First-principles data

With r2SCAN+rVV10//rev-vdW-DF2, we obtain for the reaction SiH4* + Cl* → SiH3* + HCl* on Ir(111) precovered with 7.8 Cl per nm² (1.03 nm² cell) (remark: the same calculation in rev-vdW-DF2 missed its lab check on clean surfaces' barriers; a pose with a barely broken bond is lower; an adsorbed state may be short-lived; only a state on top of the layer, and a chemisorbed one may have been missed; it may split as it lands; the search may have missed a lower arrangement of the layer; only an estimate, as no saddle converged; the top lies below the separated reactants or products) an activation energy relative to the separately adsorbed reactants of -0.92 eV.

With RPBE//rev-vdW-DF2, we obtain for Al(CH3)2Cl* + NiCl2* → Al(CH3)2Cl2* + NiCl* on NiAl(100) (Al termination) (remark: only an estimate, as no saddle converged; further bonds break past the saddle) an activation energy relative to the separately adsorbed reactants of 0.44 eV.